First-principles data

Within GGA-PBEsol, NiVO4 (C2/m) (+3% uniaxial strain along [010]) (remark: doubtful) is found to have a volume per atom of 10.8 Å^3/atom.

Within MACE-MPA-0 (machine-learned potential), Zr4FeNiBi2 (Pm, #6) is found to have a volume per atom of 20.8 Å^3/atom.

Within PET-MAD-S 1.6+D3(BJ) (machine-learned potential), Ba3ZrTi2O9 (Pmm2, #25) (at 3 GPa) is found to have a volume per atom of 13.2 Å^3/atom.

LaAuIn5 (P4/mmm, #123) was studied in BEEF-vdW, where its volume per atom equals 27.2 Å^3/atom.

Within HSE, Ta4Pd (I4/m) (at 5 GPa) is found to have a volume per atom of 17.1 Å^3/atom.

YNiCuZn (R3m, #160) was studied in SOGGA11, where its volume per atom equals 18.5 Å^3/atom.

Sr3NbFe2S9 (P-3m1, #164) was studied in OFR2, where its volume per atom equals 20.5 Å^3/atom.

Within PET-OMat-S (machine-learned potential), Mn3Pt5 (P2/m) (-1% biaxial strain in the (001) plane) is found to have a volume per atom of 14.9 Å^3/atom.

NbVF6 (Fm-3m, #225) was studied in r²SCAN (remark: not the ground state), where its volume per atom equals 16.3 Å^3/atom.

Within r²SCAN, InGaB2N4 (I-42m, #121) is found to have a volume per atom of 9.2 Å^3/atom.

NbW7 (P4/mmm, #123) was studied in r²SCAN+SOC, where its volume per atom equals 16.1 Å^3/atom.

Within HSE12s+SOC, LaPt (P6_3/mmc, #194) is found to have a volume per atom of 26.6 Å^3/atom.

Within r²SCAN, Pd6Mg2B (Fm-3m, #225) is found to have a volume per atom of 14.5 Å^3/atom.

Within r²SCAN, Pb5Se3Te2 (C2/m) (at 1.5 GPa) is found to have a volume per atom of 30.6 Å^3/atom.

Within GGA-PBEsol, MgPbSn2Te4 (Imma, #74) (Imma atomic arrangement with 46% mixed pairs) is found to have a volume per atom of 30.5 Å^3/atom.

Ba2AgSbO6 (I4/m, #87) (uniaxial [001] strain of -2.4%) was studied in GGA-PBEsol, where its volume per atom equals 14.2 Å^3/atom.

CuAl2PSe2 (I-4m2) was studied in GGA-PBEsol, where its volume per atom equals 21.0 Å^3/atom.

NbTa (Cmmm, #65) was studied in GGA-PBEsol, where its volume per atom equals 17.6 Å^3/atom.

Zn2MoO4 (C2/c, #15) was studied in r²SCAN, where its volume per atom equals 13.3 Å^3/atom.

Within CHGNet 0.3.0 (machine-learned potential), Sc3CoPt2 (P4/mmm) (-1.5% biaxial strain in the (001) plane) (remark: doubtful: it relaxed to a cell whose proportions differ from the given one's by over 8%) is found to have a volume per atom of 17.1 Å^3/atom.

GeHf5N8 (F-43m) was studied in PET-OMAD-S (machine-learned potential), where its volume per atom equals 12.5 Å^3/atom.

Within GGA-PBEsol, In3Ga5As8 (R3m) (R3m order with 38% unlike pairs) is found to have a volume per atom of 24.8 Å^3/atom.

Ti3Ru2Tl3 (P-62m, #189) was studied in MACE-MPA-0 (machine-learned potential), where its volume per atom equals 18.2 Å^3/atom.

LaScP2 (R-3m, #166) was studied in GGA-PBEsol, where its volume per atom equals 22.2 Å^3/atom.